Simulation summary

| Compound | Symmetry | System | Method | Remark | Result | experimental value |
|---|---|---|---|---|---|---|
| Sb2Se2Te | R-3m | - | sX-LDA | - | computed lowest direct bandgap 0.540 eV | - |
| Sc6CoIr3Sn2 | I4mm | - | PBEsol+DMFT | - | maximum long-time d-shell magnetic moment in the paramagnetic phase 0.384 μB; maximum equal-time d-shell moment 1.472 μB; quasiparticle mass renormalisation 1.215 | - |
| Ba2SeS2 | Cmc21, no. 36 | - | r2SCAN+D4 | - | highest zone-center phonon frequency of the computed cell 314.9 1/cm | - |
| LiNbO3-type ZnTiO3 | R3c | -3% biaxial strain in the (0001) plane | GGA-PBEsol | - | computed band-gap energy 2.8 eV | unstrained ZnTiO3 (R-3): band gap = 3.06 eV |
| WRh2Cu | I4/mmm, no. 139 | - | vdW-DF2 | doubtful: it includes the strain energy of another functional's geometry | enthalpy of formation 0.0 eV per atom | - |
| Sr2Ir3Cu | R-3m, no. 166 | - | GGA-PBEsol | - | elastic stiffness constant C33 197.8 GPa; elastic stiffness constant C44 47.24 GPa; Drude plasma energy ħω_p averaged over directions 3.480 eV; ab-plane unscreened plasma frequency 4.082 eV; ħω_p,c 1.732 eV; direction-averaged resistivity scaling figure of merit (ρ_0λ) 13.10 10⁻¹⁶ Ω m² | - |
| Ga3PSb2 | Imm2, no. 44 | - | PET-OMat-S (machine-learned potential) | - | atomic volume 27 Å³/atom | - |
| Li3AgTe | P63/m, no. 176 | - | r2SCAN meta-GGA | - | density 3.780 g/cc; mean nearest-neighbor separation 2.626 angstrom; unit-cell parameter a 7.263 angstrom; lattice constant c 4.929 angstrom; mean bond length between the Li site and its 4 nearest neighbours 2.917 angstrom | - |